Relaxed structures from a DFT study of HCO adsorbed on Ir(211) precovered with 9.1 CO per nm²

They can include metastable forms and reference structures, such as a clean host or a free molecule. Learned potentials proposed many of the starting structures, and made any amorphous part.

A slab (C11HIr72O11), relaxed in rev-vdW-DF2 with the first 36 atoms held:
95
Lattice="10.5678 0 0 -2.1136 10.3543 0 0 0 25" pbc="T T F"
Ir 9.511 0.863 6
Ir 7.397 2.589 6
Ir 5.284 4.314 6
Ir 3.17 6.04 6
Ir 1.057 7.766 6
Ir -1.057 9.492 6
Ir 3.523 0 6.788
Ir 1.409 1.726 6.788
Ir -0.705 3.451 6.788
Ir 7.75 5.177 6.788
Ir 5.636 6.903 6.788
Ir 3.523 8.629 6.788
Ir 5.988 0.863 7.575
Ir 3.875 2.589 7.575
Ir 1.761 4.314 7.575
Ir -0.352 6.04 7.575
Ir 8.102 7.766 7.575
Ir 5.988 9.492 7.575
Ir 0 0 8.363
Ir 8.454 1.726 8.363
Ir 6.341 3.451 8.363
Ir 4.227 5.177 8.363
Ir 2.114 6.903 8.363
Ir 0 8.629 8.363
Ir 2.466 0.863 9.151
Ir 0.352 2.589 9.151
Ir 8.806 4.314 9.151
Ir 6.693 6.04 9.151
Ir 4.579 7.766 9.151
Ir 2.466 9.492 9.151
Ir 7.045 0 9.938
Ir 4.932 1.726 9.938
Ir 2.818 3.451 9.938
Ir 0.705 5.177 9.938
Ir -1.409 6.903 9.938
Ir 7.045 8.629 9.938
Ir 9.508 0.853 10.702
Ir 7.389 2.578 10.707
Ir 5.276 4.303 10.707
Ir 3.167 6.035 10.701
Ir 1.057 7.764 10.704
Ir -1.059 9.486 10.707
Ir 1.396 1.715 11.513
Ir 9.854 3.433 11.484
Ir 7.75 5.164 11.461
Ir 5.628 6.886 11.505
Ir 3.516 8.614 11.512
Ir 1.401 10.344 11.505
Ir 5.981 0.852 12.306
Ir 3.882 2.583 12.305
Ir 1.76 4.301 12.294
Ir -0.341 6.035 12.287
Ir 8.091 7.766 12.294
Ir 5.975 9.486 12.297
Ir 8.445 1.71 13.044
Ir 4.229 5.167 13.047
Ir 2.105 6.888 13.045
Ir -0.007 8.617 13.043
Ir 8.446 10.346 13.039
Ir 6.341 3.431 13.185
Ir 8.77 4.312 13.822
Ir 6.696 6.059 13.798
Ir 2.402 0.825 13.964
Ir 0.28 2.561 13.966
Ir 4.561 7.695 13.978
Ir 2.425 9.422 13.969
Ir 7.08 0.031 14.599
Ir 4.897 1.685 14.617
Ir 2.86 3.517 14.596
Ir 0.722 5.207 14.593
Ir 9.14 6.876 14.601
Ir 7.09 8.676 14.596
C 7.171 3.915 15.142
O 6.586 4.99 15.597
C 1.947 0.431 15.716
C -0.286 2.364 15.721
C 2.047 8.871 15.695
C 4.468 7.22 15.767
H 7.304 3.099 15.874
C 7.298 0.319 16.426
C 3.318 3.901 16.36
C 0.958 5.46 16.424
C 8.96 6.601 16.438
C 7.404 8.927 16.416
C 4.783 1.548 16.474
O 1.683 0.212 16.817
O 9.921 2.272 16.814
O 1.823 8.547 16.78
O 4.454 6.956 16.89
O 3.645 4.183 17.431
O 7.619 9.114 17.536
O 7.453 0.541 17.55
O 4.669 1.422 17.617
O 1.111 5.644 17.555
O 8.807 6.38 17.56

A slab (C11HIr72O11), relaxed in rev-vdW-DF2 with the first 36 atoms held:
95
Lattice="10.5678 0 0 -2.1136 10.3543 0 0 0 25" pbc="T T F"
Ir 9.511 0.863 6
Ir 7.397 2.589 6
Ir 5.284 4.314 6
Ir 3.17 6.04 6
Ir 1.057 7.766 6
Ir -1.057 9.492 6
Ir 3.523 0 6.788
Ir 1.409 1.726 6.788
Ir -0.705 3.451 6.788
Ir 7.75 5.177 6.788
Ir 5.636 6.903 6.788
Ir 3.523 8.629 6.788
Ir 5.988 0.863 7.575
Ir 3.875 2.589 7.575
Ir 1.761 4.314 7.575
Ir -0.352 6.04 7.575
Ir 8.102 7.766 7.575
Ir 5.988 9.492 7.575
Ir 0 0 8.363
Ir 8.454 1.726 8.363
Ir 6.341 3.451 8.363
Ir 4.227 5.177 8.363
Ir 2.114 6.903 8.363
Ir 0 8.629 8.363
Ir 2.466 0.863 9.151
Ir 0.352 2.589 9.151
Ir 8.806 4.314 9.151
Ir 6.693 6.04 9.151
Ir 4.579 7.766 9.151
Ir 2.466 9.492 9.151
Ir 7.045 0 9.938
Ir 4.932 1.726 9.938
Ir 2.818 3.451 9.938
Ir 0.705 5.177 9.938
Ir -1.409 6.903 9.938
Ir 7.045 8.629 9.938
Ir 9.505 0.85 10.704
Ir 7.388 2.584 10.699
Ir 5.282 4.307 10.708
Ir 3.166 6.03 10.709
Ir 1.053 7.764 10.705
Ir -1.061 9.486 10.704
Ir 1.397 1.72 11.519
Ir 9.854 3.446 11.477
Ir 7.744 5.169 11.506
Ir 5.631 6.885 11.508
Ir 3.514 8.616 11.506
Ir 1.396 10.345 11.508
Ir 5.979 0.852 12.298
Ir 3.88 2.576 12.3
Ir 1.76 4.308 12.297
Ir -0.363 6.038 12.292
Ir 8.097 7.76 12.298
Ir 5.982 9.477 12.299
Ir 10.556 0.001 13.047
Ir 8.449 1.71 13.043
Ir 6.349 3.435 13.045
Ir 4.228 5.162 13.048
Ir 2.111 6.901 13.033
Ir -0.012 8.622 13.051
Ir 0.332 2.597 13.819
Ir 8.822 4.229 13.945
Ir 6.684 5.975 13.947
Ir 2.405 0.831 13.976
Ir 4.556 7.707 13.967
Ir 2.42 9.447 13.962
Ir 4.981 1.786 14.603
Ir 2.825 3.469 14.602
Ir 0.757 5.238 14.582
Ir -1.388 6.914 14.605
Ir 7.104 8.688 14.598
Ir 4.932 10.352 14.601
C 1.917 0.576 15.745
C 9.038 3.283 15.659
C 6.563 5.433 15.714
C 4.22 7.148 15.7
C 1.957 8.999 15.698
O 9.984 2.463 15.792
C 5.372 2.156 16.382
C 1.016 5.549 16.402
C 7.384 9.178 16.373
H 8.383 3.423 16.546
C 2.867 3.451 16.465
C -1.388 7.003 16.465
C 4.817 10.214 16.456
O 6.538 5.115 16.825
O 4.031 6.807 16.787
O 1.675 8.735 16.786
O 1.629 0.472 16.857
O 5.664 2.43 17.468
O 1.203 5.775 17.519
O 7.588 9.522 17.457
O 2.879 3.418 17.62
O -1.404 7.033 17.62
O 4.697 10.068 17.596

A slab (C11HIr72O11), relaxed in rev-vdW-DF2 with the first 36 atoms held:
95
Lattice="10.5678 0 0 -2.1136 10.3543 0 0 0 25" pbc="T T F"
Ir 9.511 0.863 6
Ir 7.397 2.589 6
Ir 5.284 4.314 6
Ir 3.17 6.04 6
Ir 1.057 7.766 6
Ir -1.057 9.492 6
Ir 3.523 0 6.788
Ir 1.409 1.726 6.788
Ir -0.705 3.451 6.788
Ir 7.75 5.177 6.788
Ir 5.636 6.903 6.788
Ir 3.523 8.629 6.788
Ir 5.988 0.863 7.575
Ir 3.875 2.589 7.575
Ir 1.761 4.314 7.575
Ir -0.352 6.04 7.575
Ir 8.102 7.766 7.575
Ir 5.988 9.492 7.575
Ir 0 0 8.363
Ir 8.454 1.726 8.363
Ir 6.341 3.451 8.363
Ir 4.227 5.177 8.363
Ir 2.114 6.903 8.363
Ir 0 8.629 8.363
Ir 2.466 0.863 9.151
Ir 0.352 2.589 9.151
Ir 8.806 4.314 9.151
Ir 6.693 6.04 9.151
Ir 4.579 7.766 9.151
Ir 2.466 9.492 9.151
Ir 7.045 0 9.938
Ir 4.932 1.726 9.938
Ir 2.818 3.451 9.938
Ir 0.705 5.177 9.938
Ir -1.409 6.903 9.938
Ir 7.045 8.629 9.938
Ir 9.505 0.855 10.709
Ir 7.391 2.581 10.707
Ir 5.276 4.307 10.706
Ir 3.168 6.039 10.707
Ir 1.057 7.765 10.698
Ir -1.062 9.488 10.7
Ir 1.4 1.714 11.51
Ir 9.856 3.44 11.501
Ir 7.737 5.162 11.5
Ir 5.627 6.898 11.506
Ir 3.515 8.617 11.508
Ir 1.396 10.342 11.509
Ir 5.977 0.851 12.309
Ir 3.857 2.59 12.304
Ir 1.767 4.312 12.279
Ir -0.359 6.033 12.268
Ir 8.096 7.75 12.306
Ir 5.988 9.485 12.305
Ir 8.444 1.721 13.042
Ir 6.328 3.439 13.039
Ir 4.218 5.175 13.047
Ir -0.019 8.612 13.043
Ir 8.451 10.343 13.045
Ir 2.096 6.88 13.055
Ir 2.434 0.829 13.96
Ir 0.318 2.55 13.954
Ir 8.77 4.278 13.963
Ir 6.659 6.003 13.957
Ir 4.551 7.737 13.959
Ir 2.428 9.448 13.957
Ir -1.367 6.931 14.538
Ir 7.086 0.056 14.606
Ir 4.963 1.773 14.603
Ir 2.852 3.515 14.591
Ir 0.68 5.228 14.598
Ir 7.097 8.68 14.6
C 1.951 8.85 15.644
C -0.061 2.064 15.702
C 8.37 3.8 15.706
C 6.205 5.492 15.68
C 2.193 0.499 15.77
C 4.319 7.475 15.781
C 7.341 0.21 16.446
C 5.016 2.039 16.448
C 2.772 4.067 16.363
C 0.209 5.849 16.381
C 7.618 8.723 16.39
O -0.813 6.589 16.534
O 1.651 8.467 16.691
O -0.288 1.766 16.793
O 8.129 3.51 16.796
O 5.919 5.181 16.753
O 2.085 0.333 16.906
O 4.208 7.365 16.925
H 0.785 5.624 17.302
O 2.784 4.399 17.475
O 7.937 8.785 17.5
O 7.504 0.321 17.585
O 5.063 2.202 17.591

A slab (C11HIr72O11), relaxed in rev-vdW-DF2 with the first 36 atoms held:
95
Lattice="10.5678 0 0 -2.1136 10.3543 0 0 0 25" pbc="T T F"
Ir 9.511 0.863 6
Ir 7.397 2.589 6
Ir 5.284 4.314 6
Ir 3.17 6.04 6
Ir 1.057 7.766 6
Ir -1.057 9.492 6
Ir 3.523 0 6.788
Ir 1.409 1.726 6.788
Ir -0.705 3.451 6.788
Ir 7.75 5.177 6.788
Ir 5.636 6.903 6.788
Ir 3.523 8.629 6.788
Ir 5.988 0.863 7.575
Ir 3.875 2.589 7.575
Ir 1.761 4.314 7.575
Ir -0.352 6.04 7.575
Ir 8.102 7.766 7.575
Ir 5.988 9.492 7.575
Ir 0 0 8.363
Ir 8.454 1.726 8.363
Ir 6.341 3.451 8.363
Ir 4.227 5.177 8.363
Ir 2.114 6.903 8.363
Ir 0 8.629 8.363
Ir 2.466 0.863 9.151
Ir 0.352 2.589 9.151
Ir 8.806 4.314 9.151
Ir 6.693 6.04 9.151
Ir 4.579 7.766 9.151
Ir 2.466 9.492 9.151
Ir 7.045 0 9.938
Ir 4.932 1.726 9.938
Ir 2.818 3.451 9.938
Ir 0.705 5.177 9.938
Ir -1.409 6.903 9.938
Ir 7.045 8.629 9.938
Ir 9.505 0.855 10.709
Ir 7.391 2.58 10.707
Ir 5.276 4.307 10.706
Ir 3.168 6.039 10.707
Ir 1.057 7.765 10.697
Ir -1.062 9.488 10.7
Ir 1.401 1.714 11.51
Ir 9.856 3.44 11.501
Ir 7.737 5.162 11.501
Ir 5.627 6.898 11.505
Ir 3.515 8.618 11.509
Ir 1.396 10.342 11.51
Ir 5.978 0.851 12.31
Ir 3.858 2.59 12.304
Ir 1.766 4.311 12.28
Ir -0.359 6.033 12.268
Ir 8.097 7.751 12.305
Ir 5.988 9.484 12.305
Ir 8.444 1.72 13.043
Ir 6.328 3.439 13.038
Ir 4.219 5.175 13.047
Ir -0.019 8.613 13.044
Ir 8.451 10.343 13.046
Ir 2.096 6.881 13.054
Ir 2.435 0.83 13.961
Ir 0.318 2.55 13.955
Ir 8.769 4.277 13.964
Ir 6.66 6.003 13.957
Ir 4.55 7.736 13.958
Ir 2.428 9.449 13.957
Ir -1.366 6.93 14.538
Ir 7.084 0.053 14.606
Ir 4.966 1.776 14.603
Ir 2.852 3.515 14.591
Ir 0.68 5.228 14.598
Ir 7.097 8.68 14.6
C 1.945 8.857 15.644
C -0.073 2.046 15.694
C 8.372 3.797 15.706
C 6.218 5.505 15.686
C 2.21 0.526 15.777
C 4.303 7.464 15.776
C 7.331 0.195 16.449
C 5.031 2.057 16.446
C 2.77 4.067 16.363
C 0.21 5.851 16.381
C 7.628 8.73 16.387
O -0.811 6.592 16.533
O 1.639 8.481 16.692
O -0.31 1.732 16.779
O 8.132 3.508 16.797
O 5.942 5.204 16.765
O 2.113 0.38 16.918
O 4.181 7.346 16.918
H 0.789 5.627 17.3
O 2.779 4.398 17.475
O 7.955 8.8 17.493
O 7.487 0.297 17.589
O 5.087 2.232 17.587

A slab (C11HIr72O11), relaxed in rev-vdW-DF2 with the first 36 atoms held:
95
Lattice="10.5678 0 0 -2.1136 10.3543 0 0 0 25" pbc="T T F"
Ir 9.511 0.863 6
Ir 7.397 2.589 6
Ir 5.284 4.314 6
Ir 3.17 6.04 6
Ir 1.057 7.766 6
Ir -1.057 9.492 6
Ir 3.523 0 6.788
Ir 1.409 1.726 6.788
Ir -0.705 3.451 6.788
Ir 7.75 5.177 6.788
Ir 5.636 6.903 6.788
Ir 3.523 8.629 6.788
Ir 5.988 0.863 7.575
Ir 3.875 2.589 7.575
Ir 1.761 4.314 7.575
Ir -0.352 6.04 7.575
Ir 8.102 7.766 7.575
Ir 5.988 9.492 7.575
Ir 0 0 8.363
Ir 8.454 1.726 8.363
Ir 6.341 3.451 8.363
Ir 4.227 5.177 8.363
Ir 2.114 6.903 8.363
Ir 0 8.629 8.363
Ir 2.466 0.863 9.151
Ir 0.352 2.589 9.151
Ir 8.806 4.314 9.151
Ir 6.693 6.04 9.151
Ir 4.579 7.766 9.151
Ir 2.466 9.492 9.151
Ir 7.045 0 9.938
Ir 4.932 1.726 9.938
Ir 2.818 3.451 9.938
Ir 0.705 5.177 9.938
Ir -1.409 6.903 9.938
Ir 7.045 8.629 9.938
Ir 9.499 0.848 10.705
Ir 7.388 2.583 10.707
Ir 5.284 4.308 10.707
Ir 3.162 6.029 10.708
Ir 1.049 7.766 10.704
Ir -1.058 9.48 10.708
Ir 1.403 1.718 11.473
Ir 9.858 3.448 11.472
Ir 7.742 5.162 11.511
Ir 5.629 6.89 11.506
Ir 3.514 8.616 11.508
Ir 1.395 10.347 11.521
Ir 5.981 0.855 12.297
Ir 3.876 2.577 12.297
Ir 1.77 4.32 12.291
Ir -0.364 6.036 12.301
Ir 8.1 7.751 12.3
Ir 5.987 9.484 12.298
Ir 4.223 5.183 13.043
Ir 2.108 6.899 13.049
Ir -0.011 8.62 13.047
Ir 10.556 0.012 13.069
Ir 8.468 1.713 13.061
Ir 6.335 3.437 13.053
Ir 0.343 2.577 13.752
Ir 4.559 7.747 13.895
Ir 2.387 0.846 13.979
Ir 8.786 4.228 13.977
Ir 6.655 5.996 13.972
Ir 2.421 9.448 13.977
Ir 7.068 0.025 14.587
Ir 4.941 1.746 14.602
Ir 2.861 3.514 14.592
Ir 0.7 5.145 14.608
Ir -1.363 6.947 14.602
Ir 7.062 8.644 14.594
C 1.77 0.624 15.715
C 8.577 3.536 15.683
C 6.408 5.489 15.737
H 3.111 6.559 15.815
C 4.02 7.217 15.81
C 2.008 9.125 15.751
C 7.258 0.227 16.435
C 3.204 3.984 16.361
C -0.96 7.258 16.393
C 4.947 1.818 16.465
C 0.605 4.941 16.461
C 7.212 8.71 16.456
O 8.485 3.104 16.75
O 1.378 0.507 16.795
O 6.294 5.167 16.838
O 4.555 7.559 16.827
O 1.764 8.972 16.869
O 3.446 4.341 17.434
O -0.681 7.495 17.489
O 7.387 0.378 17.57
O 4.926 1.845 17.62
O 0.508 4.771 17.599
O 7.322 8.76 17.602

A slab (C10Ir72O10), relaxed in rev-vdW-DF2 with the first 36 atoms held:
92
Lattice="10.5678 0 0 -2.1136 10.3543 0 0 0 25" pbc="T T F"
Ir 9.511 0.863 6
Ir 7.397 2.589 6
Ir 5.284 4.314 6
Ir 3.17 6.04 6
Ir 1.057 7.766 6
Ir -1.057 9.492 6
Ir 3.523 0 6.788
Ir 1.409 1.726 6.788
Ir -0.705 3.451 6.788
Ir 7.75 5.177 6.788
Ir 5.636 6.903 6.788
Ir 3.523 8.629 6.788
Ir 5.988 0.863 7.575
Ir 3.875 2.589 7.575
Ir 1.761 4.314 7.575
Ir -0.352 6.04 7.575
Ir 8.102 7.766 7.575
Ir 5.988 9.492 7.575
Ir 0 0 8.363
Ir 8.454 1.726 8.363
Ir 6.341 3.451 8.363
Ir 4.227 5.177 8.363
Ir 2.114 6.903 8.363
Ir 0 8.629 8.363
Ir 2.466 0.863 9.151
Ir 0.352 2.589 9.151
Ir 8.806 4.314 9.151
Ir 6.693 6.04 9.151
Ir 4.579 7.766 9.151
Ir 2.466 9.492 9.151
Ir 7.045 0 9.938
Ir 4.932 1.726 9.938
Ir 2.818 3.451 9.938
Ir 0.705 5.177 9.938
Ir -1.409 6.903 9.938
Ir 7.045 8.629 9.938
Ir 9.504 0.847 10.699
Ir 7.383 2.579 10.699
Ir 5.274 4.309 10.709
Ir 3.161 6.028 10.715
Ir 1.047 7.754 10.715
Ir -1.06 9.481 10.709
Ir 1.409 1.707 11.474
Ir 9.858 3.444 11.46
Ir 7.732 5.174 11.474
Ir 5.629 6.889 11.517
Ir 3.512 8.616 11.506
Ir 1.397 10.344 11.517
Ir 5.982 0.856 12.297
Ir 3.869 2.579 12.302
Ir 1.773 4.316 12.294
Ir -0.353 6.052 12.294
Ir 8.094 7.759 12.302
Ir 5.983 9.483 12.297
Ir 10.549 0.009 13.074
Ir 8.467 1.741 13.073
Ir 6.353 3.435 13.074
Ir 4.226 5.163 13.051
Ir 2.106 6.894 13.063
Ir -0.014 8.625 13.051
Ir 0.314 2.578 13.752
Ir 8.804 4.275 13.751
Ir 2.386 0.839 13.985
Ir 6.685 5.957 13.985
Ir 4.551 7.723 13.957
Ir 2.43 9.455 13.957
Ir 7.127 0.1 14.602
Ir 4.935 1.739 14.601
Ir 2.831 3.492 14.592
Ir 0.631 5.087 14.622
Ir -1.372 6.924 14.592
Ir 7.058 8.634 14.601
C 1.773 0.582 15.716
C 6.556 5.305 15.716
C 4.248 7.243 15.722
C 2.019 9.062 15.722
C 7.758 0.874 16.171
C 3.087 3.866 16.401
C 0.355 4.748 16.433
C -1.057 7.248 16.401
C 5.021 1.731 16.464
C 7.033 8.719 16.464
O 1.385 0.445 16.795
O 6.5 4.897 16.795
O 4.095 6.954 16.829
O 1.766 8.854 16.828
O 8.217 1.436 17.071
O 3.267 4.131 17.511
O 0.146 4.492 17.539
O -0.834 7.477 17.512
O 5.07 1.705 17.618
O 6.998 8.762 17.618
